First-principles data

* monoclinic PdTi2ZrSi4 (Pm), (010) in-plane biaxial strain of +2.4%: GGA-PBEsol volume per atom 15.6 A^3/atom